{"formula": "Rb2CaH2Cl2", "sg": "P4/mmm", "xc": "PBE+D3(BJ)", "CBM effective mass [m_0]": 0.88}
{"formula": "orthorhombic VHfO₄", "sg": "Cmmm, no. 65", "case": "+0.75% uniaxial strain along [001]", "xc": "PET-OMat-S (machine-learned potential)", "mean atomic volume [Å³ per atom]": 11.6}
{"formula": "cubic Nb₃Ta", "sg": "Fm3̄m, no. 225", "case": "+2% biaxial strain in the (001) plane, other dimensions held", "xc": "PW91", "DOS near EF (about ±0.2 eV) [states/eV per atom]": 1.524, "average band velocity magnitude at EF [10⁵ m/s]": 5.120}
{"formula": "tetragonal Al₃AsSb₂", "sg": "I4̄m2, no. 119", "xc": "PBE0", "calculated bandgap [eV]": 2.27}